Computed values

| compound | method | remark | result |
|---|---|---|---|
| PdBi₂–monolayer PtS₂ interface | r²SCAN+rVV10 with HSE06 band edges | this method failed a lab check: a barrier's change between two contacts, against spectra | electron barrier 0.610 eV; hole barrier 2.04 eV |
| I4/m Ti5Te4(110) on P4/mmm MnIr(110) | r²SCAN+rVV10 | - | work of separation 2.22 J/m²; shortest distance across 2.51 Å; contact potential -1.00 eV |
| Fm-3m LaSb(100) on Pnma SrZnO2(101) | r²SCAN+rVV10 | - | shortest distance across 2.36 Å; interface dipole 1.72 eV |
| P63mc MoN(11-20) on Fdd2 PdF4(100) | r²SCAN+rVV10 with HSE06 band edges | this method failed a lab check: a barrier's change between two metals on one substrate | electron barrier 0.964 eV; hole barrier 1.99 eV |
| PtGe (001) on a Mg (0001) substrate, lattice match 2 | r²SCAN+rVV10 | - | work of separation 1.82 J/m²; shortest distance across 2.56 Å; contact potential 0.937 eV |
| Ca₄As₂O (001) on a MgO (100) substrate | r²SCAN+rVV10 | - | work of separation 0.644 J/m²; shortest distance across 2.47 Å; interface dipole 0.688 eV |
| vertical ZrSe₂/WSSe heterostructure of monolayers | HSE06 with r²SCAN's spin-orbit shift | - | calculated lower sheet's gap 1.90 eV; calculated upper sheet's gap 1.08 eV |
| CuAu₃ (100) on a TbAs (100) substrate, lattice match 2 | r²SCAN+rVV10 | - | work of separation 1.91 J/m²; shortest distance across 2.71 Å; contact potential 0.987 eV |